First-principles data

amorphous InGaZnO4, In atom (bonded to 6 O; 2.61 Å from the defect) at an O vacancy holding two H (charge +2; as one H on metal and a hydroxyl; the missing O was bonded to 2 Ga and 1 Zn; nearest metals Ga at 2.0 Å, Zn at 2.1 Å, Ga at 2.5 Å, Ga at 3.1 Å and In at 3.4 Å) / HSE06 on r²SCAN geometries (remark: such values missed their lab check, which had only other elements; a learned potential made the glass) / ¹¹⁵In C_Q -139 MHz
a-In–Ga–Zn–O with cation ratio In:Ga:Zn = 5:1:3, In atom (with a share of the trapped electrons; neighbours O at 2.07, 2.18, 2.29 and 2.46 Å; nearest metal In at 2.87 Å; 3.53 Å from the defect) at interstitial H (charge -1; as a hydroxyl; nearest metals Zn at 2.6 Å, In at 2.8 Å, In at 2.9 Å, In at 3.1 Å and In at 3.1 Å) / DFT-r2SCAN (remark: such values missed their lab check, which had only other elements; a learned potential made the glass; metals trap two of the electrons, and in HSE06 such forms are almost never as stable as charge +1; includes a lasting rearrangement of the glass) / ¹¹⁵In C_Q 268 MHz / η (EFG) 0.70
a-In–Ga–Zn–O with cation ratio In:Ga:Zn = 2:1:2, In atom (bonded to 6 O; 3.11 Å from the defect) at interstitial H (charge +1; as a hydroxyl; nearest metals Zn at 2.4 Å, Zn at 2.5 Å, In at 2.8 Å, Ga at 3.0 Å and In at 3.1 Å) / HSE06 on r²SCAN geometries (remark: such values missed their lab check, which had only other elements; a learned potential made the glass) / ¹¹⁵In C_Q 103 MHz
a-In–Ga–Zn–O with cation ratio In:Ga:Zn = 3:1:1, In atom (bonded to 5 O; 2.47 Å from the defect) at an O vacancy holding two H (charge +2; as one H on metal and a hydroxyl; the missing O was bonded to 2 In and 2 Zn; nearest metals In at 2.0 Å, Zn at 2.2 Å, In at 2.4 Å, Zn at 2.7 Å and Zn at 3.1 Å) / HSE06 on r²SCAN geometries (remark: such values missed their lab check, which had only other elements; a learned potential made the glass) / ¹¹⁵In C_Q -124 MHz